DFT results

DFT-PBE predicts that a (11-20)-oriented hexagonal ordered Ta0.5Nb0.5C surface (space group P-6m2, #187) (5.6 Å film) has a mean nearest-neighbour distance of 2.084 angstrom, a film thickness (nucleus to nucleus) of 4.132 angstrom and a shortest interatomic distance d_min of 2.039 angstrom.

hybrid DFT (HSE06) gives a (010)-oriented orthorhombic MgCdZn2O4 surface (space group Amm2, #38) (3.9 Å film) (remark: doubtful) a work function Φ of 5.82 eV.

DFT-PBEsol gives tetragonal CsKClI (space group P4/mmm, #123) a unit-cell edge length a of 5.140 angstrom, a lattice parameter c of 6.849 angstrom, a density ρ of 3.069 g/cm³, a mean nearest-neighbour distance of 3.424 angstrom, an average distance d_avg from K to the 6 nearest atoms of 3.564 angstrom and an average distance d_avg from Cs to the 6 nearest atoms of 3.564 angstrom.

DFT-PBE predicts that the (001) surface of CrSb2 (space group Pnnm) (6.3 Å film) (remark: not the ground state) has a magnetization M of 1.13 Bohr magnetons per atom.

DFT-PBEsol predicts that a Eu_Lu center (site 2 of 2) in tetragonal Lu2NbVO8 (space group I-4, #82) (1 in 4) has a unit-cell edge length a of 5.082 angstrom.

DFT-PBEsol predicts that AgAuPb8 (space group C222) has a density ρ of 11.56 g/cm³, a mean nearest-neighbour distance of 2.935 angstrom, a unit-cell edge length a of 6.884 angstrom, a unit-cell parameter b of 12.07 angstrom, a lattice parameter c of 6.787 angstrom and an average distance d_avg from Au to the 8 nearest atoms of 2.959 angstrom.

PBE+D3(BJ) predicts that a 2D sheet of trigonal ordered GaTe0.5Se0.5 (space group P3m1, #156) (1 layer) has an E_f of -0.34 eV per atom.

DFT (r2SCAN) gives a neutral Al vacancy (next to 6 Al, 3 Nb and 3 Ti) in Ti3NbAl2C2 (space group P3m1) (32-atom cell) a density of electronic states g(E) within roughly 0.4 eV on either side of the Fermi level of 0.437 states/eV per atom.

HSE06@PBE predicts that trigonal H2P2ZrO6 (space group P-3m1, #164) has a computed direct gap E_g,dir of 6.338 eV.

MACE-MPA-0+D3(BJ) (machine-learned potential) predicts that monoclinic ZrSnS4 (space group P2/m, #10) (remark: without LO-TO splitting) has an ω_max(Γ) of 323 cm^-1.

r²SCAN+rVV10 gives a sheet of BiTeI (space group P3m1) (1 layer) (remark: doubtful) an electron affinity χ of 3.96 eV.

DFT-PBE predicts that rhombohedral ZnHgSTe (space group R3m, #160) has a volume of 28.1 Å^3/atom.